With LAK on r²SCAN geometries, we obtain for an O atom (bonded to 3 In and 1 Zn; 3.07 Å from the defect) (the 2nd highest in coupling of 3 such) at interstitial H (charge -1; as a hydroxyl; nearest metals Zn at 2.3 Å, Zn at 2.5 Å, In at 2.6 Å, In at 2.6 Å and In at 2.9 Å) in amorphous mixed oxide of indium, gallium and zinc in the atomic proportions 3:1:2 (remark: such values missed their lab check; a learned potential made the glass; it may ionize in a larger cell; metals trap two of the electrons, and in HSE06 such forms are almost never as stable as charge +1) a quadrupole coupling C_Q of ¹⁷O of 2.01 MHz. With DFT-r2SCAN, we obtain for one H atom captured by the Al monovacancy in RuAl (Pm-3m, cubic) (H surrounded by 1 Ru and 1 Al, one Ru atom transferred from the Ru to the Al sublattice) a vibrational energy ħω of H in the fixed host (lowest of three modes) of 77 meV, a vibrational energy ħω of H in the fixed host (middle of three modes) of 78 meV and a vibrational energy ħω of H in the fixed host (highest of three modes) of 225 meV. With TASK on r²SCAN geometries, we obtain for Zn-site-doped ZnO (P63mc, [Nb]/([Nb]+[Zn]) = 6.25%, N_Nb = 2.6×10²¹ cm⁻³) (periodically repeated neutral dopants, lattice constants fixed at the undoped r2SCAN values, no SOC) (remark: not checked against measurements; the Fermi level is uncertain) a Fermi level above the conduction band edge of 1.645 eV. Calculations on an O atom (of a hydroxyl; neighbours Ga at 2.02 Å (which has 5 O), Zn at 2.07 Å (5 O), In at 2.23 Å (5 O); H at 0.974 Å; 0.97 Å from the defect) at interstitial H (charge +1; as a hydroxyl; nearest metals Zn at 2.6 Å, Ga at 2.7 Å, In at 2.7 Å, Zn at 2.7 Å and Zn at 2.8 Å) in InGaZnO4 (amorphous, quench rate = 270 K/ps) with DFT-r2SCAN (remark: not checked against measurements; a learned potential made the glass; without the cell's charged background, about 0.2 eV higher per unit of positive charge; with the core hole its sign may differ) yield an initial-state O 1s binding-energy shift (relative to its element's mean in the defect-free film) of 0.94 eV and an initial-state O 1s binding-energy shift (relative to the same atom without the defect) of 1.21 eV. Calculations on the first transition state (TS1) in the aqueous reaction of F⁻ with Si(OH)3-OSi(OH)3 (SiO2 model cluster, Si-O scission) (no further explicit waters, etchant at 1 mol/L, associative path; at this point: Si-F forms) with ωB97M-V/SMD//B3LYP-D4 yield a Si-O Wiberg bond order (bond to the leaving group) of 0.67, an intrinsic atomic orbital charge on the central Si of 1.92 e, an intrinsic atomic orbital charge on the leaving O of -1.03 e and a Si-F Wiberg bond order (forming bond) of 0.24. With transition-state theory on HSE06-D3(BJ)//r²SCAN+rVV10, we obtain for the reaction OH* + iPrOH → OiPr* + H2O (iPrOH = isopropanol) on amorphous HfO2 with 6.7 OH/nm² (1.19 nm² supercell, gas pressure 10 Pa) (remark: r2SCAN+rVV10 missed its lab check on sticking probabilities; one patch of a glass that a learned potential made) a log10 of the net rate per site in s⁻¹, ignoring competing reactions (150 °C) of 4.2, a log10 of the net rate per site in s⁻¹, ignoring competing reactions (250 °C) of 4.3, a log10 of the net rate per site in s⁻¹, ignoring competing reactions (350 °C) of 4.2 and a log10 of the net rate per site in s⁻¹, ignoring competing reactions (450 °C) of 4.0. With transition-state theory on optB88-vdW//r²SCAN+rVV10, we obtain for the reaction HfCl4 → HfCl3* + Cl* at a full inhibitor layer of pyrrole (bound by pyrrole → C4H4N* + ½ H2; 4.7 per nm²) on bare W(110) (1.48 nm² cell, gas at 10 Pa) (remark: not checked against measurements; with estimated vibrations) a log10 of the rate constant of the reaction from the adsorbed state in s⁻¹ (250 °C) of -2.5. Calculations on the reaction MoCl5 → MoCl4* + Cl* at a full inhibitor layer of butanoic acid (bound by nPrCOOH → C4H7O* + O* + ½ H2; 3.9 per nm²), less one molecule per cell, on bare Mo(110) (1.54 nm² cell) with r²SCAN+rVV10 (remark: other bonds change too) yield a Bader charge of the reacting Cl atom at the transition state of -0.61 e. Calculations on an O atom (bonded to C, and to Si of the surface) of intact adsorbed butanal on a-Si3N4 with 4.3 NH2/nm² and 4.3 NH/nm² (θ = 0.86 nm⁻²) with r²SCAN+rVV10 (remark: one small patch, and a learned potential made the glass; the surface is metastable, as it has a lower form; at best metastable, as a reacted form is lower) yield a bond length O-C of 1.39 Å, a bond length O-Si (to the surface) of 1.76 Å and a height above the adsorbate-free surface's top heavy atom of -0.2 Å. With PBEsol + Boltzmann transport with a constant relaxation time, we obtain for ZrBe2 (P6/mmm, hexagonal) (crystal structure from r2SCAN) (remark: the same calculation in r2SCAN missed its lab check on Hall coefficients for a constant mean free path; the lattice has imaginary phonons at 295 K in one or more functionals) an ordinary weak-field Hall coefficient at 295 K (negative if electron-like) (field along a) of 0.517 ×10⁻¹⁰ m³/C, an ordinary weak-field Hall coefficient at 295 K (negative if electron-like) (field along c) of 3.94 ×10⁻¹⁰ m³/C and an ordinary weak-field Hall coefficient at 295 K (negative if electron-like) (averaged over directions) of 1.66 ×10⁻¹⁰ m³/C. With transition-state theory on HSE06-D3(BJ)//r²SCAN+rVV10 with a CCSD(T) cluster correction, we obtain for the reaction Si-H* + AlMe3 → Si-AlMe2* + CH4 (ligand exchange on a hydrogen-ended surface) on H/Si(111) at a coverage of one H on each first-layer Si (slab area 1.15 nm² per cell) (remark: not checked against measurements) a log10 of the rate constant of crossing the barrier in s⁻¹ (from the adsorbed state, 300 °C) of 0.3 and a log10 of the rate constant of crossing the barrier in s⁻¹ (from the adsorbed state, 400 °C) of 2.0. Calculations on a C_O center in HfZrO4 (Cmmm, orthorhombic) (occupying the 4g lattice site, which has 1 hafnium and 2 zirconium nearest neighbours at 2.10 Å on average) with DD-RSH-CAM yield a transition level above valence band (+4/-1) of 3.67 eV, a transition level below conduction band (+4/-1) of 2.78 eV, a transition level above valence band (-1/-2) of 3.93 eV and a transition level below conduction band (-1/-2) of 2.52 eV. Calculations on a rutile TiO2 supercell (8 formula units) with 1 Sn substituting for Ti ((110) epi layer, fully strained to SnO2, sp. gr. Cm, ideal rutile cell setting, a ≤ b) with DFT (LDA) (remark: the same calculation in PBEsol on the r2SCAN+rVV10 structure missed its lab check) yield an optical permittivity along a of 6.44, an optical permittivity along b of 6.44 and an optical permittivity along c of 7.10. With r²SCAN+rVV10, we obtain for HNEt2 adsorbed on Si0.5Ge0.5(100)-(2×1), with one H on each dimer atom (molecularly adsorbed at 0.82 per nm²) (remark: one random arrangement of the alloy) a shortest nonbonded distance from adsorbate H to surface H of 2.18 Å. With PBE0-D3(BJ)//ωB97X-D3(BJ), we obtain for gas-phase dissociative attachment (e + RuH2(CO)4 → CO + RuH2(CO)3⁻) (remark: not checked against measurements) a thermochemical threshold energy at 0 K of -0.08 eV. Calculations on the band of the antisymmetric C-H stretch of CH3 bonded to O (4 modes per cell) at the reacting site after the step O-H* + Si(nPr)(OMe)3 → O-Si(nPr)(OMe)2* + MeOH on amorphous SiO2 with 4.1 OH per nm² (1.5 nm² cell) with r²SCAN+rVV10 (remark: not checked against measurements; one small patch, and a learned potential made the glass; the product may have lower forms) yield an infrared intensity (per cell, field normal to the surface) of 14 km/mol. With B2GP-PLYP-D3(BJ)//ωB97X-D3(BJ), we obtain for the gas-phase dissociative ionization e⁻ + Mo(NtBu)H2 → Mo(NtBu)H⁺ + H + 2 e⁻ (remark: not checked against measurements; spin-contaminated) a thermochemical threshold energy at 0 K of 9.25 eV. With DD-PBE0, we obtain for the O-site N dopant in a-Ga2O3 (O site originally coordinated by three Ga atoms at 1.83, 1.91 and 1.92 Å) (remark: a learned potential made the glass; not checked against measurements, and a related check on crystals missed; a single hole may be bound too weakly; one site in one model) a transition level below conduction band (+1/0) of 2.73 eV, a transition level below conduction band (0/-1) of 1.94 eV, a transition level above valence band (+1/0) of 2.00 eV and a transition level above valence band (0/-1) of 2.79 eV. With RPBE//rev-vdW-DF2, we obtain for H2O* + Br* → HBr* + OH* on Si-terminated tetragonal MoSi2(112) (remark: not checked against measurements) a reaction energy (each species adsorbed separately) of 0.37 eV. Calculations on O⁺ fragment ion production via e⁻ + OsO3F → OsO2F + O⁺ + 2e⁻ in the gas phase with CCSD(T)//ωB97X-D3(BJ) (remark: not checked against measurements; some of this molecule's thresholds have a large triples correction) yield a thermochemical threshold energy at 0 K of 17.28 eV. Calculations on the step in which adsorbed TiF4 and adsorbed SiCl3 react to give adsorbed TiF3 and adsorbed SiCl3F on Si-terminated C54-TiSi2(111) with rev-vdW-DF2 (remark: this method missed its lab check; a lower path, on which other bonds change too, may exist; further bonds break past the saddle) yield an activation barrier from the separately adsorbed reactants of 1.45 eV. With r²SCAN+rVV10, we obtain for one Sb atom on free-standing monolayer 1H-WSe2 with O in place of one Se of the upper face (at the transition state for passing through) a deformation energy of the sheet of 6.85 eV. With RPBE-D3//r²SCAN+rVV10, we obtain for AlMe3 adsorbed on bare anatase TiO2(001) (coverage 0.78 per nm², reacted: split into AlCH3 (on O) and 2 × CH3 (on Ti), 2 Al-C bonds opened) (remark: not checked against measurements; the real surface's reconstruction is left out; counts from the monomer, though the vapour can be largely dimers; other products may be lower) a reactive adsorption energy from the gas (negative if exothermic) of -3.62 eV. With DFT-r2SCAN, we obtain for the ISF lying in the (111) plane of InP (F-43m, cubic) (normal strain of +3% across the plane (positive = tensile), σ⊥ held at the resulting value and its work included) (remark: not checked against measurements) a fault energy of 14.9 mJ/m². Calculations on the aqueous cleavage of the Si-N bond of Si(NHSiH3)3-NH2 (a cluster model of silicon nitride) by water (helped by ethylenediamine) (3 further explicit waters, etchant at 1 mol/L, associative path) with LC-ωPBE-D3(BJ)/SMD//B3LYP-D4 (remark: this method missed its lab check; ωB97M-V's Si-N barriers are far below those from measured etch rates) yield a Gibbs energy barrier at 25 °C (largest rise from the reactants or any minimum reached first) of 60.0 kJ/mol and a log10 of the Eyring rate per bond in s⁻¹ (25 °C, 1 mol/L of etchant) of 2.3. Calculations on the reaction CH3* → CH2* + H* on Ru(10-11) with r²SCAN+rVV10//rev-vdW-DF2 (remark: not checked against measurements) yield a reaction energy (each species adsorbed separately) of -0.34 eV. With r²SCAN+rVV10, we obtain for single Ga atom on freestanding pristine monolayer 1T-PtSe2 (as adsorbed) (remark: the spin state depends on the k-mesh) a Hirshfeld moment of Ga of 0.08 μB and a net spin moment of 1 μB. Calculations on La_Al in an amorphous-Al2O3 stack between W(110) electrodes carrying 6.2×10¹⁴ additional O per cm² (at interface 1, 2.9 Å from the electrode's outer plane, bonded to 4 O, 8.8×10¹³ per cm²) with DFT-r2SCAN (remark: one site in one model) yield a number of Bader electrons that the electrode gains from the defect of 0.26, a length of the La atom's shortest bond, to O of 2.22 Å and a Bader charge of the La atom of 2.11 e. With ωB97M-V//ωB97X-D3(BJ), we obtain for the gas-phase dissociative electron attachment e⁻ + In(hfac) → In⁻ + hfac (hfac: hexafluoroacetylacetonato) (remark: not checked against measurements; an atom's spin-orbit lowering may be too small) a thermochemical threshold energy at 0 K of 3.99 eV. Calculations on the gas-phase dissociative electron attachment e⁻ + GeMe2F2 → GeMeF2⁻ + CH3 with PBE0-D3(BJ)//ωB97X-D3(BJ) (remark: not checked against measurements) yield a thermochemical threshold energy at 0 K of 1.03 eV. Calculations on RhCl(CO)2 adsorbed on (110)-oriented, Al/Rh-terminated RhAl after prior adsorption of 11.9 H atoms per nm² (cell cross-section 1.01 nm^2) with RPBE//rev-vdW-DF2 (remark: the same calculation in rev-vdW-DF2 missed its lab check on clean surfaces) yield an adsorption energy (negative if bound) of -1.66 eV. Calculations on O-deficient site (V_O) with added N close to the a-SiO2/a-InGaZnO4 interface (0.3 Å deep in a-SiO2, measured from interface 1) with DFT-HSE06 (remark: one site in one model; includes a wider rearrangement of the stack; not checked against measurements) yield a binding energy (positive if bound) relative to a free N atom (charge +1 before and after) of 4.62 eV.